DFT results

DFT-r2SCAN predicts that a neutral O vacancy (V<sub>O</sub>) (site 3 of 4) in ordered Mg<sub>0.5</sub>Zn<sub>0.5</sub>O (Cmmm) (24-atom host supercell, chemical potentials taken from the elemental phases) has an E<sub>form</sub> of 5.30 eV. DFT-PBEsol predicts that a neutral Ti vacancy (V<sub>Ti</sub>) in TiCoAl<sub>5</sub> (P4/mmm) (28-atom host supercell, chemical potentials taken from the elemental phases) has an E<sub>form</sub> of 1.63 eV. DFT-r2SCAN gives a neutral Ge-on-Pd antisite defect (Ge<sub>Pd</sub>) (4-fold site) in CaPd<sub>2</sub>GeSi (P4/nmm) (40-atom host supercell, chemical potentials taken from the elemental phases) an E<sub>form</sub> of 1.06 eV. DFT-r2SCAN gives a neutral U vacancy (V<sub>U</sub>) in U<sub>2</sub>O<sub>2</sub>Te (I4/mmm) (25-atom host supercell, chemical potentials taken from the elemental phases) (remark: doubtful: it includes the strain energy of another functional's geometry) an E<sub>form</sub> of 0.60 eV.